{"compound": "M-phase (P21/c) ZrO2 (-111) film with 6 layers of metal ions and vacuum on both sides", "system": "bare, doped with 2 Lu for Zr and 1 O vacancy per 44 Å² cell, dopants in the outermost cation layer", "method": "PBEsol on r2SCAN+rVV10 geometries", "remark": "the same calculation in r2SCAN+rVV10 missed its lab check", "ΔE_seg(Lu) relative to the middle of the film, < 0 if favorable [eV per Lu]": -0.718}
{"compound": "a free-standing (110) film of 6 cation layers cut from rutile (P42/mnm) TiO2", "system": "2×1 cell, bare, doped with 2 Lu for Ti and 1 O vacancy per 38 Å² cell, dopants in the second cation layer", "method": "one-shot HSE06 on r2SCAN+rVV10 orbitals and geometries", "remark": "the same calculation in r2SCAN+rVV10 missed its lab check", "ΔE_seg(Lu) relative to the middle of the film, < 0 if favorable [eV per Lu]": -0.584}